Calculated properties

* Pca2₁ HfO2 with Ba on 6.25% and Mo on 6.25% of the cation sites, stress-free, one quasi-random Hf28Ba2Mo2O64 cell, uniform polarization reversal with the polar and spacer layers swapping roles: r2SCAN meta-GGA (remark: not checked against measurements) polarization reversal barrier 15.3 meV per formula unit, energy offset of the reversed-polarization state from the starting state, without dopant migration -7.9 meV per formula unit, spontaneous polarization Ps (half the switched charge along c) 44.2 μC cm⁻²
* Cu (Fm-3m), cleavage through a sheet of In on Cu sites in the (100) plane, 3.92 In per nm² or 1 per 4 primitive cells of the plane, neutral cell, cut between atomic planes 1.79 Å apart: r2SCAN meta-GGA rigid-body separation energy E_sep at a crack opening of 2.2 Å 2.670 J m⁻², decohesion energy for complete rigid separation 2.957 J m⁻²